Computed values

With transition-state theory on r2SCAN+rVV10, we obtain for the reaction Ru(dmbd)(CO)3 → C9H9O3Ru* + H* (by C-H scission, on the surface's metal atoms; Ru(dmbd)(CO)3 = tricarbonyl(2,3-dimethylbutadiene)ruthenium) on Mo(110)-(2×1)-O (0.5 ML, threefold hollow sites) (1.12 nm² supercell, gas pressure 10 Pa) (remark: this method missed its lab check on sticking probabilities; assumes that the H is carried off; includes a rearrangement of the surface) a log10 of the net rate per site in s⁻¹ at 150 °C, for this reaction in the absence of competing ones of -6.4, a log10 of the net rate per site in s⁻¹ at 250 °C, for this reaction in the absence of competing ones of -2.6, a log10 of the net rate per site in s⁻¹ at 350 °C, for this reaction in the absence of competing ones of 0.0 and a log10 of the net rate per site in s⁻¹ at 450 °C, for this reaction in the absence of competing ones of 1.0.
Calculations on the reaction MoF6 → MoF5* + F* on pristine amorphous HfO2 (1.19 nm² supercell, gas pressure 10 Pa) with transition-state theory on rev-vdW-DF2//r2SCAN+rVV10 (remark: this method missed its lab check on sticking probabilities; a higher saddle may lie on the way; a lower, reacted state exists; an upper limit; includes a rearrangement of the surface; no saddle was found; one patch of a glass that a learned potential made) yield a log10 of the net rate per site in s⁻¹ at 150 °C, for this reaction in the absence of competing ones of 4.2, a log10 of the net rate per site in s⁻¹ at 250 °C, for this reaction in the absence of competing ones of 4.2, a log10 of the net rate per site in s⁻¹ at 350 °C, for this reaction in the absence of competing ones of 4.2 and a log10 of the net rate per site in s⁻¹ at 450 °C, for this reaction in the absence of competing ones of 4.1.